{"compound": "ZnInAlTe₃Se", "space_group": "P1", "system": "mobile holes (h⁺)", "method": "r2SCAN + spin-orbit coupling", "peak τ-scaled power factor σS²/τ at 300 K [×10¹⁰ W/(m K² s)]": 11, "peak τ-scaled power factor σS²/τ at 600 K [×10¹⁰ W/(m K² s)]": 32, "peak τ-scaled power factor σS²/τ at 900 K [×10¹⁰ W/(m K² s)]": 51}
{"compound": "inverse spinel Zn2SnO4", "space_group": "Imma", "system": "electrons", "method": "r2SCAN + spin-orbit coupling", "peak τ-scaled power factor σS²/τ at 300 K [×10¹⁰ W/(m K² s)]": 2.0, "peak τ-scaled power factor σS²/τ at 600 K [×10¹⁰ W/(m K² s)]": 5.6, "peak τ-scaled power factor σS²/τ at 900 K [×10¹⁰ W/(m K² s)]": 10}
{"compound": "Ge₃Te₂Se", "space_group": "C2/m", "system": "n-type carriers", "method": "r2SCAN + spin-orbit coupling", "remark": "The undoped crystal's own electrons and holes change the coefficient by 10 μV/K or more up to 10¹⁸ per cm³ at 300 K, up to 10¹⁹ at 600 K and up to 10²⁰ at 900 K, and the second set's often at heavier doping and lower temperature too. Those values, of which some even have their sign reversed, hang on the gap, and on giving electrons and holes the same relaxation time. r2SCAN usually makes a gap too narrow. HSE06 gives these bands a gap of 0.31 eV", "peak τ-scaled power factor σS²/τ at 300 K [×10¹⁰ W/(m K² s)]": 49, "peak τ-scaled power factor σS²/τ at 600 K [×10¹⁰ W/(m K² s)]": 150, "peak τ-scaled power factor σS²/τ at 900 K [×10¹⁰ W/(m K² s)]": 250}
{"compound": "hexagonal praseodymium hydroxide", "system": "n-type carriers", "method": "HSE06", "peak τ-scaled power factor σS²/τ at 300 K [×10¹⁰ W/(m K² s)]": 3.1, "peak τ-scaled power factor σS²/τ at 600 K [×10¹⁰ W/(m K² s)]": 8.3, "peak τ-scaled power factor σS²/τ at 900 K [×10¹⁰ W/(m K² s)]": 14}
{"compound": "dicalcium germanide", "space_group": "Pnma", "system": "n-type carriers", "method": "HSE06 + spin-orbit coupling", "peak thermoelectric power factor per relaxation time at 300 K for a thermopower magnitude of 100 μV/K or more [×10¹⁰ W/(m K² s)]": 4.4}
{"compound": "Ba₂Bi₂S₅", "space_group": "C2/m", "system": "mobile holes (h⁺)", "method": "r2SCAN + spin-orbit coupling", "remark": "The undoped crystal's own electrons and holes change the coefficient by 10 μV/K or more up to 10¹⁸ per cm³ at 900 K, and the second set's often at heavier doping and lower temperature too. Those values hang on the gap, and on giving electrons and holes the same relaxation time. r2SCAN usually makes a gap too narrow. HSE06 gives these bands a gap of 1.28 eV", "peak τ-scaled power factor σS²/τ at 300 K [×10¹⁰ W/(m K² s)]": 27, "peak τ-scaled power factor σS²/τ at 600 K [×10¹⁰ W/(m K² s)]": 63, "peak τ-scaled power factor σS²/τ at 900 K [×10¹⁰ W/(m K² s)]": 86}
{"compound": "PdGeS", "space_group": "Pca21", "system": "electrons", "method": "HSE06 + spin-orbit coupling", "peak thermoelectric power factor per relaxation time at 600 K for a thermopower magnitude of 100 μV/K or more [×10¹⁰ W/(m K² s)]": 22, "peak thermoelectric power factor per relaxation time at 900 K for a thermopower magnitude of 100 μV/K or more [×10¹⁰ W/(m K² s)]": 47}
{"compound": "barium zincate", "space_group": "P3₁21", "system": "n-type carriers", "method": "r2SCAN + spin-orbit coupling", "peak τ-scaled power factor σS²/τ at 300 K [×10¹⁰ W/(m K² s)]": 2.6, "peak τ-scaled power factor σS²/τ at 600 K [×10¹⁰ W/(m K² s)]": 7.1, "peak τ-scaled power factor σS²/τ at 900 K [×10¹⁰ W/(m K² s)]": 13}
{"compound": "Sr3CaTe4", "space_group": "Cmmm", "system": "holes", "method": "r2SCAN + spin-orbit coupling", "peak τ-scaled power factor σS²/τ at 300 K [×10¹⁰ W/(m K² s)]": 5.3, "peak τ-scaled power factor σS²/τ at 600 K [×10¹⁰ W/(m K² s)]": 14, "peak τ-scaled power factor σS²/τ at 900 K [×10¹⁰ W/(m K² s)]": 25}
{"compound": "CaMg₂Sb₂", "space_group": "P-3m1", "system": "mobile holes (h⁺)", "method": "r2SCAN + spin-orbit coupling", "remark": "The undoped crystal's own electrons and holes change the coefficient by 10 μV/K or more up to 10¹⁸ per cm³ at 900 K, and the second set's often at heavier doping and lower temperature too. Those values hang on the gap, and on giving electrons and holes the same relaxation time. r2SCAN usually makes a gap too narrow. HSE06 gives these bands a gap of 1.14 eV", "peak τ-scaled power factor σS²/τ at 300 K [×10¹⁰ W/(m K² s)]": 3.6, "peak τ-scaled power factor σS²/τ at 600 K [×10¹⁰ W/(m K² s)]": 12, "peak τ-scaled power factor σS²/τ at 900 K [×10¹⁰ W/(m K² s)]": 22}
{"compound": "LaYO₂Te", "space_group": "I4mm", "system": "n-type carriers", "method": "r2SCAN + spin-orbit coupling", "peak τ-scaled power factor σS²/τ at 300 K [×10¹⁰ W/(m K² s)]": 13, "peak τ-scaled power factor σS²/τ at 600 K [×10¹⁰ W/(m K² s)]": 25, "peak τ-scaled power factor σS²/τ at 900 K [×10¹⁰ W/(m K² s)]": 35}
{"compound": "Ag₂InGaTe₄", "space_group": "I-42m", "system": "n-type carriers", "method": "r2SCAN + spin-orbit coupling", "remark": "The undoped crystal's own electrons and holes change the coefficient by 10 μV/K or more up to 10¹⁹ per cm³ at 600 K and up to 10¹⁹ at 900 K, and the second set's often at heavier doping and lower temperature too. Those values hang on the gap, and on giving electrons and holes the same relaxation time. r2SCAN usually makes a gap too narrow. HSE06 gives these bands a gap of 0.43 eV", "peak τ-scaled power factor σS²/τ at 300 K [×10¹⁰ W/(m K² s)]": 3.8, "peak τ-scaled power factor σS²/τ at 600 K [×10¹⁰ W/(m K² s)]": 13, "peak τ-scaled power factor σS²/τ at 900 K [×10¹⁰ W/(m K² s)]": 25}
{"compound": "indium oxybromide", "space_group": "Pmmn", "system": "n-type carriers", "method": "r2SCAN + spin-orbit coupling", "peak τ-scaled power factor σS²/τ at 300 K [×10¹⁰ W/(m K² s)]": 2.2, "peak τ-scaled power factor σS²/τ at 600 K [×10¹⁰ W/(m K² s)]": 6.0, "peak τ-scaled power factor σS²/τ at 900 K [×10¹⁰ W/(m K² s)]": 11}
{"compound": "Ag2ZrTeO6", "space_group": "R-3", "system": "holes", "method": "HSE06 + spin-orbit coupling", "peak τ-scaled power factor σS²/τ at 300 K [×10¹⁰ W/(m K² s)]": 18, "peak τ-scaled power factor σS²/τ at 600 K [×10¹⁰ W/(m K² s)]": 23, "peak τ-scaled power factor σS²/τ at 900 K [×10¹⁰ W/(m K² s)]": 23}
{"compound": "GaV₃O₉", "space_group": "C2/c", "system": "n-type carriers", "method": "HSE06 + spin-orbit coupling", "peak τ-scaled power factor σS²/τ at 300 K [×10¹⁰ W/(m K² s)]": 7.7, "peak τ-scaled power factor σS²/τ at 600 K [×10¹⁰ W/(m K² s)]": 10, "peak τ-scaled power factor σS²/τ at 900 K [×10¹⁰ W/(m K² s)]": 11}
{"compound": "BiPdSbO₆", "space_group": "P312", "system": "n-type carriers", "method": "r2SCAN + spin-orbit coupling", "remark": "The undoped crystal's own electrons and holes change the coefficient by 10 μV/K or more up to 10¹⁸ per cm³ at 900 K, and the second set's often at heavier doping and lower temperature too. Those values hang on the gap, and on giving electrons and holes the same relaxation time. r2SCAN usually makes a gap too narrow. HSE06 gives these bands a gap of 1.62 eV", "peak thermoelectric power factor per relaxation time at 300 K for a thermopower magnitude of 100 μV/K or more [×10¹⁰ W/(m K² s)]": 3.0, "peak thermoelectric power factor per relaxation time at 600 K for a thermopower magnitude of 100 μV/K or more [×10¹⁰ W/(m K² s)]": 9.1}
{"compound": "ZnPdF6", "space_group": "R-3", "system": "holes", "method": "r2SCAN + spin-orbit coupling", "peak τ-scaled power factor σS²/τ at 300 K [×10¹⁰ W/(m K² s)]": 18, "peak τ-scaled power factor σS²/τ at 600 K [×10¹⁰ W/(m K² s)]": 21, "peak τ-scaled power factor σS²/τ at 900 K [×10¹⁰ W/(m K² s)]": 20}
{"compound": "Ag2MgGeSe4", "space_group": "I-4", "system": "holes", "method": "HSE06 + spin-orbit coupling", "peak thermoelectric power factor per relaxation time at 300 K for a thermopower magnitude of 100 μV/K or more [×10¹⁰ W/(m K² s)]": 9.8}
{"compound": "Zr₂Pd₂InBi", "space_group": "I-42d", "system": "n-type carriers", "method": "HSE06 + spin-orbit coupling", "peak τ-scaled power factor σS²/τ at 300 K [×10¹⁰ W/(m K² s)]": 13, "peak τ-scaled power factor σS²/τ at 600 K [×10¹⁰ W/(m K² s)]": 31, "peak τ-scaled power factor σS²/τ at 900 K [×10¹⁰ W/(m K² s)]": 50}
{"compound": "Ag₅ScF₈", "space_group": "C2", "system": "n-type carriers", "method": "r2SCAN + spin-orbit coupling", "peak τ-scaled power factor σS²/τ at 300 K [×10¹⁰ W/(m K² s)]": 3.1, "peak τ-scaled power factor σS²/τ at 600 K [×10¹⁰ W/(m K² s)]": 8.6, "peak τ-scaled power factor σS²/τ at 900 K [×10¹⁰ W/(m K² s)]": 15}
{"compound": "Li₂ZrTeO₆", "space_group": "R3", "system": "n-type carriers", "method": "HSE06 + spin-orbit coupling", "peak τ-scaled power factor σS²/τ at 300 K [×10¹⁰ W/(m K² s)]": 11, "peak τ-scaled power factor σS²/τ at 600 K [×10¹⁰ W/(m K² s)]": 31, "peak τ-scaled power factor σS²/τ at 900 K [×10¹⁰ W/(m K² s)]": 53}
{"compound": "CsNdTa₂O₇", "space_group": "P4/mmm", "system": "n-type carriers", "method": "HSE06", "peak τ-scaled power factor σS²/τ at 300 K [×10¹⁰ W/(m K² s)]": 5.2, "peak τ-scaled power factor σS²/τ at 600 K [×10¹⁰ W/(m K² s)]": 11, "peak τ-scaled power factor σS²/τ at 900 K [×10¹⁰ W/(m K² s)]": 20}
{"compound": "CsNdS2", "space_group": "R-3m", "system": "holes", "method": "r2SCAN + spin-orbit coupling", "peak τ-scaled power factor σS²/τ at 300 K [×10¹⁰ W/(m K² s)]": 12, "peak τ-scaled power factor σS²/τ at 600 K [×10¹⁰ W/(m K² s)]": 35, "peak τ-scaled power factor σS²/τ at 900 K [×10¹⁰ W/(m K² s)]": 54}
{"compound": "defect chalcopyrite zinc thiogallate", "system": "n-type carriers", "method": "r2SCAN + spin-orbit coupling", "peak τ-scaled power factor σS²/τ at 300 K [×10¹⁰ W/(m K² s)]": 3.2, "peak τ-scaled power factor σS²/τ at 600 K [×10¹⁰ W/(m K² s)]": 12, "peak τ-scaled power factor σS²/τ at 900 K [×10¹⁰ W/(m K² s)]": 27}